Calculated properties

We ran HSE06 on r2SCAN geometries on an In atom (bonded to 6 O at 2.10 to 2.27 Å) in non-crystalline In-Ga oxide of metal composition In:Ga = 3:1 (defect-free, quenched sample 5) (remark: such values missed their lab check, which had only other elements; a learned potential made the glass) and found that its ¹¹⁵In C_Q is 212 MHz.
We ran DFT-r2SCAN on an In atom (bonded to 6 O; 2.58 Å from the defect) at an O vacancy with one H 4.4 Å away (charge -1; as H on metal; the missing O was bonded to 2 In and 2 Zn; the metals nearest to the vacant site are In at 1.8 Å, In at 2.0 Å, Zn at 2.2 Å, Zn at 3.2 Å and In at 3.5 Å) in non-crystalline In-Zn oxide of metal composition In:Zn = 2:1 (remark: such values missed their lab check, which had only other elements; a learned potential made the glass; the structure isn't a minimum in HSE06; it may ionize in a larger cell; metals trap two of the electrons, and in HSE06 such forms are almost never as stable as charge +1) and found that its ¹¹⁵In C_Q is -124 MHz and its EFG asymmetry parameter η is 0.70.
When an In atom (bonded to 5 O; to 4 O without the defect; 2.68 Å from the defect) at interstitial H (charge -1; as a hydroxyl; nearest metals Zn at 2.3 Å, Zn at 2.6 Å, In at 2.7 Å, In at 2.7 Å and In at 3.0 Å) in non-crystalline In-Zn oxide of metal composition In:Zn = 5:1 is calculated with LAK on r2SCAN geometries (remark: such values missed their lab check, which had only other elements; a learned potential made the glass; it may ionize in a larger cell; metals trap two of the electrons, and in HSE06 such forms are almost never as stable as charge +1; includes a lasting rearrangement of the glass), the ¹¹⁵In C_Q is 347 MHz.
We ran DFT-r2SCAN on an In atom (bonded to 5 O; 2.71 Å from the defect) at interstitial H (charge -1; as H on metal; nearest metals Zn at 1.6 Å, In at 2.0 Å, In at 2.7 Å, Ga at 3.1 Å and In at 3.4 Å) in amorphous In-Ga-Zn oxide (In:Ga:Zn = 3:1:1) (remark: such values missed their lab check, which had only other elements; a learned potential made the glass; usually not the lowest form at this charge) and found that its ¹¹⁵In C_Q is 285 MHz and its EFG asymmetry parameter η is 0.74.
When an In atom (bonded to 5 O at 2.03 to 2.22 Å) in non-crystalline In-Ga oxide of metal composition In:Ga = 2:1 (defect-free, quenched sample 6) is calculated with DFT-r2SCAN (remark: such values missed their lab check, which had only other elements; a learned potential made the glass), the ¹¹⁵In C_Q is -205 MHz and the EFG asymmetry parameter η is 0.81.
We ran DFT-r2SCAN on an In atom (bonded to 5 O at 2.04 to 2.32 Å) in amorphous mixed oxide of indium, gallium and zinc in the atomic proportions 2:3:1 (defect-free, quenched sample 4) (remark: such values missed their lab check, which had only other elements; a learned potential made the glass) and found that its ¹¹⁵In C_Q is -53 MHz and its EFG asymmetry parameter η is 0.43.
When an In atom (bonded to 6 O; 2.76 Å from the defect) at interstitial H (charge -1; as a hydroxyl; nearest metals In at 2.6 Å, In at 2.6 Å, In at 2.7 Å, In at 2.8 Å and In at 3.1 Å) in amorphous mixed oxide of indium, gallium and zinc in the atomic proportions 10:1:1 is calculated with DFT-r2SCAN (remark: such values missed their lab check, which had only other elements; a learned potential made the glass; it may ionize in a larger cell; metals trap two of the electrons, and in HSE06 such forms are almost never as stable as charge +1), the ¹¹⁵In C_Q is -104 MHz and the EFG asymmetry parameter η is 0.88.
We ran HSE06 on r2SCAN geometries on an In atom (bonded to 5 O; to 6 O without the defect; 2.56 Å from the defect) at an O vacancy (charge +2; the missing O was bonded to 1 In and 3 Zn; nearest metals Zn at 2.0 Å, Zn at 2.2 Å, Zn at 2.5 Å, In at 2.6 Å and In at 3.3 Å) in non-crystalline In-Zn oxide of metal composition In:Zn = 1:5 (remark: such values missed their lab check, which had only other elements; a learned potential made the glass; the sign means little, as η is near 1) and found that its ¹¹⁵In C_Q is -160 MHz.
We ran HSE06 on r2SCAN geometries on an In atom (bonded to 5 O; 3.85 Å from the defect) (the lower in coupling of 2 such) at an O vacancy holding one H (charge +1; as H on metal; the missing O was bonded to 2 In and 1 Ga; nearest metals In at 2.0 Å, Ga at 2.0 Å, In at 2.1 Å, Ga at 3.2 Å and Zn at 3.6 Å) in amorphous mixed oxide of indium, gallium and zinc in the atomic proportions 2:1:2 (remark: such values missed their lab check, which had only other elements; a learned potential made the glass; includes a lasting rearrangement of the glass) and found that its ¹¹⁵In C_Q is -322 MHz.